First-principles data

SOGGA run on tetragonal Bi2SnCd (#122), neutral missing tin atom (v_Sn), 32-atom supercell finished: density of states within about 0.4 eV of the Fermi level = 0.466 states/eV per atom